Compound; Symmetry; Functional; Remark; Open-sheet share of the Fermi surface area [%]
yttrium copper silicide YCu2Si2; #139; DFT (r2SCAN); not checked against measurements; 100